DFT results

Li on the Zn site complexed with Li on the Zn site (Li_Zn–Li_Zn) in ZnO (charge -1, spin 1/2, about C1 symmetry, nucleus: O with 2 Zn at 1.98 to 1.99 Å and 1 Li at 2.04 Å, with the most spin) was studied in hybrid DFT (HSE06), where its PAW-sphere p spin population of the atom equals 0.685 electrons.
Al on the Zr site complexed with Si on the Hf site (Al_Zr–Si_Hf) in ordered Hf0.5Zr0.5O2 (space group Pc) (polar orthorhombic phase, Hf and Zr in alternate (001) planes, charge 0, spin 1/2, about C1 symmetry, nucleus: O with 1 Si at 1.86 Å, 1 Hf at 2.10 Å and 1 Zr at 2.25 Å, 2.23 Å from the atom with the most spin) was studied in hybrid DFT (HSE06) (remark: a lower, rearranged state exists), where its PAW-sphere p spin population of the atom equals 0.204 electrons.
Within hybrid DFT (HSE06), Hg on the Al site (Hg_Al) in alpha-Al2O3 (space group R-3c) (charge +1, spin 1, about C3 symmetry, nucleus: O with 4 Al at 1.84 to 2.01 Å, 4.2 Å from the atom with the most spin, mean of 3 alike) is found to have a PAW-sphere p spin population of the atom of 0.019 electrons.
Mg on the Zr site complexed with N on the O site (Mg_Zr–N_O) in monoclinic ZrO2 (space group P2_1/c) (charge +2, spin 1/2, on the O site with 3 Zr at a mean 2.09 Å, about C1 symmetry, nucleus: O with 1 N at 1.31 Å and 2 Zr at 2.17 to 2.47 Å, 1.31 Å from the atom with the most spin) was studied in hybrid DFT (HSE06), where its PAW-sphere p spin population of the atom equals 0.164 electrons.
Within hybrid DFT (HSE06), In on the Hf site complexed with Sn on the Hf site (In_Hf–Sn_Hf) in monoclinic HfO2 (space group P2_1/c) (charge 0, spin 1/2, about C1 symmetry, nucleus: O with 3 Hf at 2.03 to 2.16 Å, 2.77 Å from the atom with the most spin) (remark: a lower, rearranged state exists) is found to have a PAW-sphere p spin population of the atom of 0.046 electrons.
Pt on the Al site (Pt_Al) in AlN (charge +1, spin 1, about C3v symmetry, nucleus: N with 4 Al at 1.87 to 1.90 Å, 4.79 Å from the atom with the most spin, mean of 6 alike) was studied in hybrid DFT (HSE06), where its PAW-sphere p spin population of the atom equals 0.012 electrons.
Hf on the Y site (Hf_Y) in cubic Y2O3 (space group Ia-3) (charge 0, spin 1/2, on the Y site with 6 O at a mean 2.28 Å, about C1 symmetry, nucleus: O with 4 Y at 2.22 to 2.29 Å, 2.24 Å from the atom with the most spin) was studied in hybrid DFT (HSE06), where its PAW-sphere p spin population of the atom equals 0.014 electrons.
Li on the Mg site (Li_Mg) in MgO (charge 0, spin 1/2, about C4v symmetry, nucleus: O with 5 Mg at 2.06 to 2.09 Å and 1 Li at 2.15 Å, 3.0 Å from the atom with the most spin, mean of 4 alike) was studied in hybrid DFT (HSE06) (remark: HSE06, which gave the structure, may spread the hole too far), where its PAW-sphere p spin population of the atom equals 0.036 electrons.
P on the Si site complexed with a vacancy on the Hf sublattice (P_Si–V_Hf) in tetragonal HfSiO4 (space group I4_1/amd) (charge 0, spin 1/2, about C1 symmetry, nucleus: O with 1 Si at 1.63 Å and 2 Hf at 2.11 to 2.26 Å, 2.85 Å from the atom with the most spin) was studied in hybrid DFT (HSE06) (remark: this charge is never the stable one), where its PAW-sphere p spin population of the atom equals 0.013 electrons.
Within hybrid DFT (HSE06), Ca on the Ga site complexed with Sn on the Ga site (Ca_Ga–Sn_Ga) in beta-Ga2O3 (charge +1, spin 1/2, on the Ga site with 6 O at a mean 2.00 Å and the Ga site with 6 O at a mean 2.00 Å, about C1 symmetry, nucleus: O with 3 Ga at 1.86 to 1.95 Å, 2.76 Å from the atom with the most spin) is found to have a PAW-sphere p spin population of the atom of 0.037 electrons.
Ge on the Si site complexed with an interstitial Li atom (Ge_Si–Li_i) in low quartz (SiO2) (charge 0, spin 1/2, about C1 symmetry, nucleus: O with 1 Si at 1.60 Å and 1 Ge at 1.81 Å, 1.81 Å from the atom with the most spin) was studied in hybrid DFT (HSE06) (remark: this charge is never the stable one), where its PAW-sphere p spin population of the atom equals 0.131 electrons.
Within hybrid DFT (HSE06), B on the Si site complexed with a N-on-O antisite (B_Si–N_O) in sinoite (Si2N2O) (charge 0, spin 1, about C1 symmetry, nucleus: N with 1 B at 1.56 Å and 2 Si at 1.72 Å, 2.47 Å from the atom with the most spin) is found to have a PAW-sphere p spin population of the atom of 0.062 electrons.